Computed values

formula & space group & system & functional & remark & result \\
\hline
Ni2ZrSi2 & I4/mmm & -2.25% (110) biaxial strain & optB86b-vdW & - & theoretical band gap 0.00 eV \\
Ga4AlNPAs3 & Cm & - & PET-OMat-S (machine-learned potential) & - & bulk modulus 73 GPa \\
ordered Cs1.5Rb0.5Te & P-4m2 & +1.5% (001) biaxial strain & DFT-PBEsol & - & static dielectric constant κ 6.4 \\
ordered In0.6Ga0.4As0.2Sb0.8 & R3m & - & SOGGA & without LO-TO splitting & highest Γ-point phonon frequency 239 1/cm \\